Calculated properties

- Ru diffusion along the Σ9 (221)[1-10] symmetric tilt grain boundary in fcc Rh: DFT-PBEsol (remark: the same calculation in r2SCAN missed its lab check; not relaxed in its magnetic state) segregation energy from its most stable site in bulk Rh (negative if bound) -0.05 eV